With transition-state theory on r2SCAN+rVV10, we obtain for the reaction C4H4N* + H* → pyrrole at a full inhibitor layer of pyrrole (bound by pyrrole + OH* → C4H4N* + H2O; 2.7 per nm²) on amorphous Al2O3 with 7.2×10¹⁴ OH/cm² (simulation cell cross-section 1.11 nm²) (remark: this method missed its lab check on layers' densities and losses; one patch of a glass that a learned potential made; the slab has a lower form) an Arrhenius parameter Ea for the forward rate constant at 250 °C of 0.51 eV, a log₁₀(Af/s⁻¹) at 250 °C of 13.1, a base-10 logarithm of the forward rate constant in s⁻¹ at 250 °C of 8.2, a log10 of the reverse rate constant in s⁻¹ at 250 °C of 6.3, an Arrhenius desorption energy E_des of the gaseous product, T = 250 °C of 0.51 eV and a log10 of the product desorption prefactor in s⁻¹ (250 °C) of 15.8.
With transition-state theory on ωB97M-V//r2SCAN+rVV10, we obtain for the reaction C3H9OSi* + H* → C3H10OSi at a full inhibitor layer of hexamethyldisilazane (bound by SiMe3(NHSiMe3) + H* → SiC3H9* + SiC3H11N; 2.5 per nm²) on amorphous HfO2 with 6.7×10¹⁴ OH/cm² (simulation cell cross-section 1.19 nm²) (remark: r2SCAN+rVV10 missed its lab check on layers' densities and losses; one patch of a glass that a learned potential made) an Arrhenius parameter Ea for the forward rate constant at 250 °C of 0.78 eV, a base-10 logarithm of the forward rate constant in s⁻¹ at 250 °C of 4.8, a log10 of the reverse rate constant in s⁻¹ at 250 °C of 12.9, an Arrhenius desorption energy E_des of the gaseous product, T = 250 °C of 1.45 eV and a log10 of the desorption rate constant of the gaseous product in s⁻¹ at 250 °C of 4.4.